First-principles data

Experimentally, Pb (fcc, Fm-3m) has a Debye temperature of 105 K. We ran PBEsol on hcp metallic lead (P6$_3$/mmc, no. 194) and found that its Debye temperature (elastic) is 116.6 K. We ran SevenNet-l3i5 (machine-learned potential) on Mg2InRu3Ir3Sn3 (Imm2) and found that its G$_{Hill}$ is 26.24 GPa, its Hill-averaged Young's modulus is 74.14 GPa, its highest zone-center phonon frequency of the computed cell is 243.2 1/cm, its formation energy referenced to the F$\bar{4}$3m phases of MgRuIrSn and InRuIrSn is -6.805 meV atom⁻¹, its Poisson's ratio from the Hill-averaged bulk and shear moduli is 0.413 and its longitudinal sound speed in the polycrystalline material is 3.873 km/s. We ran HLE17 on InSbO$_3$ (R3m, no. 160) and found that its electron effective mass is 0.47 mₑ. We ran r2SCAN on hexagonal Al$_4$SiC$_4$ (+2.25% [11$\bar{2}$0] uniaxial strain, lateral dimensions fixed) (remark: without LO-TO splitting) and found that its highest Γ-point phonon frequency is 911 1/cm. When AuIr$_2$Ti (P4/mmm, no. 123) is calculated with PBEsol, the mean atomic volume is 14.7 Å³ per atom. When Al$_2$BeSiAs$_4$ (I$\bar{4}$2m, no. 121) is calculated with PBEsol, the lowest zone-centre optic mode frequency (negative when imaginary) is 101.8 1/cm. We ran SG4 on Na3TaSSe3 (R3m) (remark: doubtful: it includes the strain energy of another functional's geometry) and found that its formation energy is -0.91 eV atom⁻¹. We ran r2SCAN on In2Al2PAs3 (Cm) (remark: without LO-TO splitting) and found that its highest Γ-point phonon frequency is 388 1/cm.